Calculated properties

r2SCAN meta-GGA gives interstitial oxygen in a stack of amorphous HfO$_{2}$ sandwiched between TiN(111) electrodes with 5.2 more O atoms per nm² (N = 8.6×10¹³ cm⁻², 1.3 Å from the electrode's outermost plane at interface 2) (remark: one site in one model; the defect moves or rebonds away from this site; includes a wider rearrangement of the stack; not checked against measurements) a formation energy at the Fermi energy of the electrode, using the O$_{2}$ molecule as the chemical potential reference of -6.88 eV.
r2SCAN meta-GGA gives oxygen vacancy in TiN(001)/monoclinic ZrO$_{2}$(010)/TiN(001) capacitor stack with 5.5 nm⁻² of additional oxygen (interface #1, 4.6 Å from the electrode's outermost atomic layer, in the monoclinic phase of ZrO$_{2}$, CN = 3 (Zr), 9.2×10¹³/cm²) (remark: one site in one model; includes a wider rearrangement of the stack; not checked against measurements) a formation energy at the Fermi energy of the electrode, using the O$_{2}$ molecule as the chemical potential reference of 4.67 eV, an energy to scavenge this O into the electrode by exchange with an inner N, which moves towards or into the interface (ΔE < 0 favourable) of 3.81 eV, an E$_{scav}$(O), this site → pre-existing V_N in the electrode (negative = exothermic) of -0.18 eV and a reaction energy for moving this site's oxygen atom to the nearer interface (negative = exothermic) of 2.74 eV.
LAK predicts that an O vacancy in an O-enriched stack of amorphous SiO$_{2}$ between Ru(0001) electrodes, 1.1 extra O per nm² (within the amorphous SiO$_{2}$ layer, d = 6.0 Å from the electrode's outermost plane, interface 1, 2 Si neighbours, 10.5×10¹³ cm^-2) (remark: one site in one model; not checked against measurements) has a formation energy at the Fermi energy of the electrode, using the O$_{2}$ molecule as the chemical potential reference of 5.02 eV, a reaction energy for O scavenging from this site by the electrode, interstitial incorporation in its interior (negative = exothermic) of 5.89 eV and a reaction energy for moving this site's oxygen atom to the nearer interface (negative = exothermic) of 1.95 eV.
LAK predicts that an O vacancy in an O-enriched stack of amorphous SiO$_{2}$ between W(110) electrodes, 1.8 extra O per nm² (within the amorphous SiO$_{2}$ layer, d = 6.0 Å from the electrode's outermost plane, interface 2, 2 Si neighbours, 8.8×10¹³ cm^-2) (remark: one site in one model; not checked against measurements) has a formation energy at the Fermi energy of the electrode, using the O$_{2}$ molecule as the chemical potential reference of 5.45 eV, a reaction energy for O scavenging from this site by the electrode, interstitial incorporation in its interior (negative = exothermic) of 6.15 eV and a reaction energy for moving this site's oxygen atom to the nearer interface (negative = exothermic) of 1.39 eV.
r2SCAN meta-GGA gives interstitial N in a stack of orthorhombic Hf0.5Zr0.5O2 between TiN(111) electrodes with 5.6 more O per nm² (N = 6.3×10¹³ cm⁻², 1.4 Å from the electrode's outermost plane at interface 2) (remark: one site in one model; the defect moves or rebonds away from this site; not checked against measurements) a formation energy at the Fermi energy of the electrode, using the N$_{2}$ molecule as the chemical potential reference of -1.41 eV.
HSE06 hybrid DFT predicts that an O vacancy in an O-enriched stack of amorphous Al$_{2}$O$_{3}$ between W(110) electrodes, 6.2 extra O per nm² (within the amorphous Al$_{2}$O$_{3}$ layer, d = 3.6 Å from the electrode's outermost plane, interface 2, 3 Al neighbours, 8.8×10¹³ cm^-2) (remark: one site in one model; only metastable here; not checked against measurements) has a formation energy at the Fermi energy of the electrode, using the O$_{2}$ molecule as the chemical potential reference of 6.60 eV, a reaction energy for O scavenging from this site by the electrode, interstitial incorporation in its interior (negative = exothermic) of 7.36 eV and a reaction energy for moving this site's oxygen atom to the nearer interface (negative = exothermic) of 2.71 eV.
HSE06 hybrid DFT predicts that interstitial O in an amorphous HfO$_{2}$ stack with W(110) electrodes on both sides and 6.2 extra O per nm² (at a depth of 3.4 Å into the electrode from interface 1, 8.8×10¹³ cm⁻²) (remark: one site in one model; includes a wider rearrangement of the stack; not checked against measurements) has a formation energy at the Fermi energy of the electrode, using the O$_{2}$ molecule as the chemical potential reference of 0.58 eV.
HSE06 hybrid DFT gives N on O's site in a stack of monoclinic HfO2(001) between Ti3AlC(001) electrodes (4.6 Å from the electrode's outer plane at interface 1, in the monoclinic HfO2, at a site bonded to 3 Hf, 7.5×10¹³ per cm²) (remark: one site in one model; run without spin; not checked against measurements) a formation energy at the Fermi energy of the electrode, using N$_{2}$ and O$_{2}$ molecules as chemical potential references of 2.58 eV.
DFT (PBEsol) gives the N site occupied by O in a stack of amorphous HfO$_{2}$ between two TaN(001) contacts with an extra 4.8 O per nm² (4.4 Å into the electrode, measured from interface 1, bonded to 6×Ta, 8.0×10¹³/cm²) (remark: one site in one model; not checked against measurements) a formation energy at the Fermi energy of the electrode, using O$_{2}$ and N$_{2}$ molecules as chemical potential references of -0.75 eV.
LAK gives interstitial H in a stack of amorphous Ta$_{2}$O$_{5}$ sandwiched between TiN(001) electrodes (N = 8.6×10¹³ cm⁻², 1.1 Å from the electrode's outermost plane at interface 1) (remark: one site in one model; not checked against measurements) a formation energy at the Fermi energy of the electrode, using the H$_{2}$ molecule as the chemical potential reference of 0.56 eV.
r2SCAN meta-GGA predicts that N on O's site in a stack of orthorhombic Hf0.5Zr0.5O2 between W(001) electrodes with 6.0 more O per nm² (in the electrode's outer plane at interface 1, at a site bonded to 1 W + 2 Zr, 7.5×10¹³ per cm²) (remark: one site in one model; the defect moves or rebonds away from this site; includes another atom's leaving its site; includes a wider rearrangement of the stack; not checked against measurements) has a formation energy at the Fermi energy of the electrode, using N$_{2}$ and O$_{2}$ molecules as chemical potential references of 2.33 eV.
DFT (PBEsol) gives interstitial O in a stack of monoclinic HfO2(010) between Pt(111) electrodes (1.9 Å from the electrode's outer plane at interface 1, 9.4×10¹³ per cm²) (remark: one site in one model; not checked against measurements) a formation energy at the Fermi energy of the electrode, using the O$_{2}$ molecule as the chemical potential reference of -2.52 eV.